DFT results

polar orthorhombic (Pca21) Hf0.5Zr0.5O2 with Al on 6.25% of the cation sites, Ge on 3.12% of the cation sites and compensating vacancies on 1.56% of the O sites (stress-free, one quasi-random Zr15Hf14Al2GeO63 cell, single domain, axis 1 the long one and 3 along the polarization as counted from fluorite) was studied in HSE (remark: not checked against measurements; the polar phase is strongly distorted), where its e33 equals -1.52 C/m2, its e31 equals -2.27 C/m2, its e32 equals -1.67 C/m2, its e15 equals -0.34 C/m2 and its e24 equals 0.83 C/m2.

Within DFT-LDA, polar orthorhombic (Pca21) ZrO2 with Mg on 3.12% of the cation sites and compensating vacancies on 1.56% of the O sites ((111) film at 0% biaxial strain, one quasi-random Zr31MgO63 cell, single domain, axis 1 the long one and 3 along the polarization as counted from fluorite) (remark: not checked against measurements) is found to have an e33 of -1.63 C/m2, an e31 of -1.00 C/m2, an e32 of -1.65 C/m2, an e15 of -0.16 C/m2 and an e24 of 0.77 C/m2.

Within GGA-PBEsol, wurtzite Al0.67Sc0.33N containing 8.33 at.% lanthanum relative to total cations ((0001)-oriented film at +3% biaxial strain, single Al28Sc16La4N48 special quasirandom structure, monodomain) (remark: not checked against measurements) is found to have an e33 of 3.41 C/m2, an e31 of -0.72 C/m2, an e15 of -0.24 C/m2 and an e31,f of -3.57 C/m2.

Within r²SCAN+rVV10, vacancy-compensated Cr-doped Pca2₁ HfO2, Cr on 12.5% of cation sites and vacancies on 3.12% of O sites (zero stress, single Hf28Cr4O62 SQS, single domain, axis 1 ∥ long axis, axis 3 ∥ P (fluorite reference)) (remark: not checked against measurements) is found to have an e33 of -1.14 C/m2, an e31 of -1.19 C/m2, an e32 of -1.22 C/m2, an e15 of -0.18 C/m2 and an e24 of 0.48 C/m2.

wurtzite ZnO containing 25 at.% strontium relative to total cations (fully relaxed, single Zn36Sr12O48 SQS, single domain) was studied in GGA-PBEsol (remark: not checked against measurements), where its e33 equals 1.40 C/m2, its e31 equals -0.70 C/m2, its e15 equals -0.53 C/m2 and its e31,f equals -1.55 C/m2.

Within HSE, Zn and V co-doped wurtzite AlN (8.33% and 4.17% of cation sites, respectively) (fully relaxed, single Al42Zn4V2N48 SQS, single domain) (remark: not checked against measurements) is found to have an e33 of 1.40 C/m2, an e31 of -0.55 C/m2, an e15 of -0.28 C/m2 and an e31,f of -0.98 C/m2.

Ca and Zr co-doped wurtzite AlN (8.33% and 8.33% of cation sites, respectively) (fully relaxed, single Al40Ca4Zr4N48 SQS, single domain) was studied in r²SCAN (remark: not checked against measurements), where its e33 equals 1.68 C/m2, its e31 equals -0.63 C/m2, its e15 equals -0.35 C/m2 and its e31,f equals -1.29 C/m2.

Within GGA-PBEsol, wurtzite AlN with Lu on 16.7% of the cation sites ((0001) film at -3% biaxial strain, one quasi-random Al40Lu8N48 cell, single domain) (remark: not checked against measurements) is found to have an e33 of 1.16 C/m2, an e31 of -0.77 C/m2, an e15 of -0.57 C/m2 and an e31,f of -1.21 C/m2.